First-principles data

SnGeSe<sub>4</sub> (space group No. 10), biaxially strained by +1.5% in the (100) plane; PBE+D3(BJ); longest distance from Ge to its first shell of neighbours: 2.625 Å; strain normal to the (100) plane: -2.564 %
SiGe<sub>7</sub> (space group No. 8), biaxially strained by -1% in the (010) plane; r2SCAN meta-GGA; longest distance from Ge to its first shell of neighbours: 2.450 Å; strain normal to the (010) plane: 0.423 %
Ge<sub>4</sub>SSe<sub>3</sub> (space group No. 4), ε_[010] = -2.4%, uniaxial; rev-vdW-DF2; longest distance from Ge to its first shell of neighbours: 2.631 Å; mean transverse strain: 0.746 %
GeSi3 (space group Cmcm); r2SCAN meta-GGA; longest distance from Ge to its first shell of neighbours: 2.404 Å
Ge<sub>2</sub>Sb<sub>2</sub>Te<sub>5</sub> (space group No. 8), ε_[010] = +1.2%, uniaxial; GGA-PBEsol; longest distance from Ge to its first shell of neighbours: 3.221 Å; mean transverse strain: -0.047 %
HfSnGe<sub>2</sub>O<sub>8</sub> (space group No. 35), biaxially strained by +0.75% in the (001) plane; GGA-PBEsol; longest distance from Ge to its first shell of neighbours: 1.970 Å; strain normal to the (001) plane: -0.471 %
IrNiGeSi (space group No. 26); r2SCAN meta-GGA; longest distance from Ge to its first shell of neighbours: 2.790 Å
V<sub>3</sub>GeN (space group No. 63); r2SCAN meta-GGA; longest distance from Ge to its first shell of neighbours: 2.570 Å
Co8SiGe3 (space group Imm2); GGA-PBEsol; longest distance from Ge to its first shell of neighbours: 2.587 Å
Si<sub>5</sub>GeN<sub>8</sub> (space group No. 6), biaxially strained by -1.6% in the (100) plane; GGA-PBEsol; longest distance from Ge to its first shell of neighbours: 1.830 Å; strain normal to the (100) plane: 1.215 %
PdNiGe<sub>2</sub> (space group No. 26); r2SCAN meta-GGA; longest distance from Ge to its first shell of neighbours: 2.891 Å
CdGeAs<sub>2</sub> (space group No. 38), biaxially strained by +2% in the (001) plane; GGA-PBE; longest distance from Ge to its first shell of neighbours: 2.725 Å; strain normal to the (001) plane: -2.482 %